Calculated properties

With r2SCAN meta-GGA, we obtain for a neutral Li interstitial defect in IrInO$_{4}$ (P2$_{1}$/c, monoclinic) (24-atom supercell, referenced to the pure elements) a formation enthalpy of -2.5 eV.
With SevenNet-l3i5 (machine-learned potential), we obtain for the neutral Sr vacancy (10-fold site) in monostrontium ruthenate (C222$_{1}$, orthorhombic) (40-atom supercell, referenced to the pure elements) a formation enthalpy of 5.3 eV.
With r²SCAN+D3(BJ), we obtain for the neutral Al vacancy (next to 1 Ga and 3 Te) in ordered Ga$_{0.75}$Al$_{0.25}$Te$_{0.25}$Se$_{0.75}$ (P3m1, trigonal) (64-atom supercell, referenced to the pure elements) a formation enthalpy of 2.2 eV.
With r2SCAN meta-GGA, we obtain for the neutral Hf vacancy in HfMoN (P3m1, trigonal) (27-atom supercell, referenced to the pure elements) a formation enthalpy of 3.5 eV.
Calculations on the neutral C vacancy (next to 3 Ta and 3 Ti) in Ta$_{3}$WTi$_{2}$C$_{6}$ (P$\bar{1}$, triclinic) (24-atom supercell, referenced to the pure elements) with HSE06 hybrid DFT (remark: doubtful: it includes the strain energy of another functional's geometry) yield a formation enthalpy of 0.8 eV.
With PBEsol+D3(BJ), we obtain for a neutral As vacancy in Al3P2As (P3m1) (24-atom cell, from the pure elements) (remark: doubtful: it includes the strain energy of another functional's geometry) a formation enthalpy of 4.0 eV.
Calculations on the neutral Pt vacancy (next to 3 Se and 3 Te) in PtSeTe (C2/m, monoclinic) (36-atom supercell, referenced to the pure elements) with r²SCAN+D3(BJ) yield a formation enthalpy of 2.1 eV.
With r²SCAN+rVV10, we obtain for the neutral Se vacancy (site 4 of 4) in ordered PtS$_{0.25}$SeTe$_{0.75}$ (Cm, monoclinic) (24-atom supercell, referenced to the pure elements) a formation enthalpy of 1.9 eV.
With DFT (PBEsol), we obtain for a neutral Si-on-C antisite defect in Ti$_{4}$GaSiC$_{2}$ (P$\bar{6}$m2, hexagonal) (32-atom supercell, referenced to the pure elements) a formation enthalpy of 3.8 eV.
Calculations on the neutral Bi self-interstitial in Ru$_{2}$BiO$_{6}$ (P$\bar{3}$1m, trigonal) (27-atom supercell, referenced to the pure elements) with TPSS (remark: doubtful: it includes the strain energy of another functional's geometry) yield a formation enthalpy of 1.2 eV.
With PET-OMAD-S (machine-learned potential), we obtain for the neutral Al vacancy in Ca$_{5}$Mg$_{4}$Al (P4/mmm, tetragonal) (40-atom supercell, referenced to the pure elements) a formation enthalpy of 0.6 eV.
Calculations on a neutral Sn-on-Ge antisite defect in SnGe$_{2}$N$_{4}$ (I$\bar{4}$2d, tetragonal) (28-atom supercell, referenced to the pure elements) with r2SCAN meta-GGA yield a formation enthalpy of 0.9 eV.
With r2SCAN meta-GGA, we obtain for the neutral Mn vacancy (9-fold site) in Ca$_{2}$Mn$_{2}$O$_{2}$SSe (P1, triclinic) (32-atom supercell, referenced to the pure elements) a formation enthalpy of 3.5 eV.
With r2SCAN meta-GGA, we obtain for the neutral Y vacancy in Y$_{2}$Au$_{2}$In (P4/mbm, tetragonal) (30-atom supercell, referenced to the pure elements) a formation enthalpy of 3.2 eV.
With MACE-MPA-0 (machine-learned potential), we obtain for a neutral As-on-Al antisite (site 2 of 2) in Ga2Al3As5 (C2) (40-atom cell, from the pure elements) a formation enthalpy of 1.8 eV.
With r²SCAN+SOC, we obtain for a neutral Hf-on-Ga antisite in Hf3Ti7Ga3Sb3 (P-62m) (32-atom cell, from the pure elements) (remark: doubtful: it includes the strain energy of another functional's geometry) a formation enthalpy of 2.5 eV.